Simulation summary

* W3NbTa4C4 [No. 6]: MACE-MPA-0 (machine-learned potential) lowest optical-branch frequency at the BZ center (negative for an imaginary mode) 76.36 cm⁻¹
* Pd2IrFe [No. 225]: DFT-PBEsol net magnetization 0.85 μB per atom